First-principles data

a-SiO2 (4.1 OH/nm²), reaction [C2H3O2]* + Mo(cht)(CO)3 → [C2H3O2]Mo(cht)(CO)2* + CO (Mo(cht)(CO)3 = tricarbonyl(cycloheptatriene)molybdenum) at a full inhibitor layer of acetic acid (bound by AcOH + OH* → C2H3O2* + H2O; 3.4 per nm²), 1.45 nm² cell by r2SCAN+rVV10 (remark: not checked against measurements; an unconfirmed saddle; one patch of a glass that a learned potential made; the slab has a lower form) => transition-state energy (relative to the separated reactants) 0.81 eV, activation barrier (from the adsorbed state) 1.56 eV